rev-vdW-DF2 predicts that CH₂CH₂OH adsorbed on Ir(111) precovered with 2.5 Me-amd per nm² (1.61 nm² cell, Me-amd: N,N'-dimethylacetamidinate) (remark: this method missed its lab check on clean surfaces) has a formation energy (against CH4(g), H2O(g) and H2(g)) of 1.52 eV. optB88-vdW//rev-vdW-DF2 gives COOH adsorbed on the Ru(0001) surface precovered with 2.9 × 10^14 CH₂CHCH₂/cm² (periodic surface cell of 1.02 square nanometres) (remark: the same calculation in rev-vdW-DF2 missed its lab check on clean surfaces) a formation energy (against H2O(g), CH4(g) and H2(g)) of 1.00 eV and a change in adsorption energy from the clean surface (positive if weaker) of 0.04 eV.